First-principles data

At the HSE06 hybrid DFT level, Cr_In in bixbyite In₂O₃ (Ia3̄) (charge +1, spin 1, on the In site with 6 O at a mean 2.19 Å, about C2 symmetry, nucleus: In with 6 O at 2.16 to 2.30 Å, 3.79 Å from the atom with the most spin, mean of 2 alike) (remark: the isotropic part lacks core polarization) shows an A(¹¹⁵In) principal value (smallest in magnitude) of 9.87 MHz, an indium-115 hyperfine tensor eigenvalue with the second-largest absolute value of 10.0 MHz and a largest-magnitude principal value of the ¹¹⁵In hyperfine tensor of 11.3 MHz.